First-principles data

Calculations on substitutionally Sb-doped Zn2SnO4 (P4122) (6.25% of Zn sites, 1.5×10²¹ cm⁻³) (neutral dopant in a periodic supercell, site coordinated by 4 O, undoped r2SCAN lattice parameters, site symmetry 2, without SOC) with TASK on r2SCAN geometries (remark: not checked against measurements) yield a centroid of the Sb p resonance in the conduction band relative to E_VBM of 5.41 eV, a bottom of the Sb p level in the conduction band (above the valence band edge) of 4.96 eV, an antimony p band top in the conduction band above the valence band edge of 5.95 eV, an occupancy of the Sb-derived p level in the CB of 0.0 % and a share on Sb of the Sb p level in the conduction band of 36 %.